Calculated properties

Crystal  Symmetry  Theory  Result
Hf3Pd4  R-3  r²SCAN  shear modulus 34.1 GPa; Young's modulus 96.0 GPa; Poisson ratio 0.41; density 12.9 g/cm³; hydrostatic bulk modulus 170 GPa; universal anisotropy index 0.84
PdTe (palladium telluride)  No. 166  r2SCAN+rVV10  interband ε2 (0.5 eV) 53; interband ε2 (0.75 eV) 37; interband ε2 (1 eV) 34; interband ε2 (1.25 eV) 33; interband ε2 (1.5 eV) 28; interband ε2 (2 eV) 10
langbeinite-type K₂Mn₂(SO₄)₃  -  r2SCAN+U  electron effective mass 0.55 electron masses
intermetallic Ho₂CoIn₈  No. 123  r²SCAN  resistivity times mean free path along worst axis 33.6 ×10⁻¹⁶ Ω m²